Crystal & Space group & Case & Theory & Remark & Result \\
\hline
wurtzite CoO(0001) with 5.7 bridging OH per nm² (a model of cobalt's native oxide) & - & bis(ethylcyclopentadienyl)ruthenium adsorbed, 1.40 nm² cell & r²SCAN+rVV10 & not checked against measurements & molecular adsorption energy (negative if bound) -1.05 eV \\
pristine α-MoO3(010) & - & ligand transfer O* + CCl4 → O-CCl3* + Cl*, which hands Cl to a top Mo atom (originally bonded to 6 O), 1.29 nm² supercell & rev-vdW-DF2//r²SCAN+rVV10 & not checked against measurements; the slab may be too thin & adsorption energy before reaction (negative if bound) -0.22 eV; reaction energy (from the separated reactants to the product) 0.49 eV \\
a single Mn adatom on Ru(0001) & - & - & r²SCAN+rVV10 & - & distance to the nearest Ru atom (at its lowest site) 2.54 Å; height above the clean surface's outermost atom (at its lowest site) 1.97 Å; Bader charge (at its lowest site) 0.59 e; magnitude of its Hirshfeld spin moment (at its lowest site) 4.42 μB; energy in the hcp hollow less that in the fcc hollow -0.129 eV \\
a-InGaZnO (In:Ga:Zn = 1:1:4) & - & O atom (bonded to 1 In and 3 Zn; 3.00 Å from the defect) at an O vacancy holding one H (charge -1; as H on metal; the missing O was bonded to 1 In, 1 Ga and 2 Zn; nearest metals Zn at 1.6 Å, In at 1.6 Å, Zn at 2.1 Å, Zn at 2.4 Å and Ga at 2.9 Å) & DFT (r2SCAN) & not checked against measurements; a learned potential made the glass; it may ionize in a larger cell; metals trap two of the electrons, and in HSE06 such forms are almost never as stable as charge +1; without the cell's charged background, about 0.2 eV higher per unit of positive charge; with the core hole its sign may differ & initial-state O 1s binding-energy shift (relative to its element's mean in the defect-free film) -0.29 eV; initial-state O 1s binding-energy shift (relative to the same atom without the defect) -0.19 eV \\
3C-SiC & F-43m, #216 & Ca(Si), defect charge -1, spin moment 1 μB, phonon-electron scattering not included & r²SCAN + T-matrix and Boltzmann transport & this method missed its lab check on dopants that give free carriers; the defect's scattering is probably a little low; leaves out scattering by the defect's spin or reorientation; may not be converged in the phonon mesh & lattice thermal conductivity at 300 K (1e17 defects/cm³) 502 W/(m K); lattice thermal conductivity at 300 K (1e18 defects/cm³) 480 W/(m K); lattice thermal conductivity at 300 K (1e19 defects/cm³) 386 W/(m K); lattice thermal conductivity at 300 K (1e20 defects/cm³) 222 W/(m K) \\
the gas-phase dissociative electron attachment e⁻ + Bi(OH) → Bi + OH⁻ & - & - & PBE0-D3(BJ)//ωB97X-D3(BJ) & not checked against measurements & thermochemical threshold energy at 0 K 1.12 eV \\
wurtzite Ga0.75Sc0.25N with 8.33% La on the cation sublattice & - & zero stress, one Ga32Sc12La4N48 special quasirandom structure (SQS), single-domain & DFT (LDA) & not checked against measurements & elastic constant C11 252 GPa; elastic constant C12 140 GPa; elastic constant C13 115 GPa; elastic constant C33 221 GPa; elastic constant C44 64 GPa \\
p(2×1)-O/Mo(110) (0.5 ML, threefold hollow) & - & C atom (bonded to H and 2 N; C-N 1.34 Å) of intact adsorbed 1,2,4-triazole, adsorption density 0.89 nm⁻² & PBEsol ΔSCF on r²SCAN+rVV10 geometries & its lab check passed, but had no case like this & core-level C 1s binding energy (from the Fermi level, calibrated to one measured line) 285.76 eV \\